monoclinic As2GaIn3N2 [Cm, No. 8], (010) in-plane biaxial strain of -1% by revM11 -> theoretical smallest direct gap 4.394 eV
monoclinic Al2N4ScY [C2/m, No. 12], (010) in-plane biaxial strain of +1.2% by r²SCAN -> theoretical smallest direct gap 1.977 eV